DFT results

Formula  Space group  Case  Functional  Specific surface energy [J/m^2]
radium barium gold antimonide (Ra2Ba4Au3Sb3)  No. 164  (11-20)-oriented surface  r2SCAN+rVV10  0.61
Mn3RuIr2Si3  Amm2  (122) surface  DFT (r2SCAN)  1.99